First-principles data

When RbAuThS3 (space group Cmcm) is calculated with r2SCAN+rVV10, the distance between the nearest gold and sulfur atoms is 2.44 Å, the distance between the nearest thorium and sulfur atoms is 2.80 Å and the distance between the nearest rubidium and sulfur atoms is 3.31 Å.
We ran r2SCAN+rVV10 on BaPtS6 (space group P-1, #2) and found that its elastic stiffness C44 is 3.9 GPa, its elastic stiffness C55 is 6.7 GPa, its elastic stiffness C66 is 14.5 GPa, its elastic stiffness C14 is 3.6 GPa, its elastic stiffness C15 is -3.3 GPa and its elastic stiffness C16 is -3.5 GPa.